First-principles data

r²SCAN+rVV10 gives C₈H₅NO₂ (P1̄) an average Bader volume per C atom of 9.5 Å³, an average Bader volume per H atom of 4.8 Å³, an average Bader volume per O atom of 16.5 Å³ and an average Bader volume per N atom of 21.9 Å³.

r²SCAN gives terbium manganese silicide (TbMn₂Si₂) (I4/mmm) an average Bader volume per Tb atom of 16.6 Å³, an average Bader volume per Mn atom of 13.5 Å³ and an average Bader volume per Si atom of 19.7 Å³.